Computed values

LDA predicts that Ru2NiCu (R-3m, rhombohedral) (remark: doubtful: it includes the strain energy of another functional's geometry) has a formation energy of 0.3 eV/atom.

PBEsol gives MgZn3O4 (P3m1) (+2.4% biaxial strain in the (0001) plane, other dimensions held) (remark: doubtful) a mean electronic relative permittivity of 4.665 and a long-wavelength refractive index (mean over directions) of 2.160.

PET-OMAD-S (machine-learned potential) gives BaMgSi (P4/nmm, tetragonal) a formation energy of -0.4 eV/atom.

PBEsol predicts that pyrite-type OsS2 has a density of 9.576 g/cm³, a mean distance to the nearest neighbour of 2.281 Å, a lattice constant a of 5.609 Å and a mean distance from the S site to its 4 nearest neighbours of 2.319 Å. In the lab, it shows a density of 9.47 g/cm³ (cubic) and a = 5.63 Å (C2 (pyrite type), diffraction).